Computed values

Crystal & Space group & Theory & Formation energy [eV/atom] & lab value \\
\hline
STl$_2$ & Fd-3m, #227 & r2SCAN+rVV10 & -0.41 & STl2 (anti-CdI2 type): formation enthalpy = -97 kJ/mol \\